According to r²SCAN, BiRuMnP3 in Pm has a density of 7.835 g/cm³, a mean distance to the nearest neighbour of 2.301 Å, a lattice constant a of 5.144 Å, a lattice constant b of 3.049 Å, a lattice constant c of 6.201 Å and a β of the conventional cell of 93.67 °.
According to HSE, HfZrAg in I4mm has a density of states within about 0.4 eV of the Fermi level of 0.373 states/eV per atom.
At the GGA-PBEsol level, SnAu8 in I4/mmm shows a lowest optical phonon at the zone centre (negative if imaginary) of 45.41 cm⁻¹.
At the GGA-PBEsol level, the (001) facet of FeCa3N3 in Cmcm (film thickness 9.9 Å) shows a net magnetic moment of 0.37 μB per atom.
At the HSE level, the (10-10) facet of ZnTi6As2 in P-62m (film thickness 5.9 Å) shows a work function of 3.89 eV.
According to HSE, P substituting for Sn in GeSiCSn in I212121 (1 in 8) has a calculated widest gap near the Fermi level of 0.693 eV and a calculated gap between filled and empty levels of 0.000 eV.
According to GGA-PBEsol, NiCo2Ta in R-3m has a volume of 11.6 Å³ per atom.
At the HSE level, CoMn2Fe6 in R-3 shows a density of states within about 0.4 eV of the Fermi level of 0.383 states/eV per atom, a spin polarisation near the Fermi level of -36.19 % and a largest spin moment on one atom of 3.976 μB.
According to GGA-PBEsol, a (11-20)-oriented film of YMg2As2 (~11 Å thick, indexed on the ordered crystal's axes, outermost Mg replaced by Al) has a work function of 4.09 eV.
According to r²SCAN, a La dopant on a Sr site (La_Sr) in Ga2Ca2Sr in P4/mbm (1/6 substitution) (remark: doubtful) has a substitution energy of -0.05 eV.
According to TASK, the (11-20) surface of ZrNiGe in P63mc (8.1 Å film) (remark: doubtful) has a work function of 3.53 eV.
According to GGA-PBEsol, AlAuHf in P63/mmc has a density of states within about 0.2 eV of the Fermi level of 0.815 states/eV per atom, a shear modulus (Hill average) of 52.91 GPa, a Young's modulus (Hill average) of 141.3 GPa, an elastic constant C11 of 252.0 GPa, an elastic constant C12 of 98.76 GPa and an elastic constant C13 of 125.0 GPa.
At the GGA-PBEsol level, the (11-20) facet of GaY2Te in R-3m (film thickness 10.1 Å) shows a work function of 3.21 eV.
According to vdW-DF2, the (100) facet of RhTi7 in Immm (film thickness 4.6 Å) (remark: doubtful: it includes the strain energy of another functional's geometry) has a surface energy of 1.81 J/m².
At the r²SCAN level, the (010) facet of BiAuCaSe3 in P21/m (film thickness 8.1 Å) shows an electron affinity of 3.76 eV.
At the HISS+SOC level, the (10-10) facet of PtY3Mg3Si2 in P-62m (film thickness 18.6 Å) shows a calculated band gap of 0.00 eV.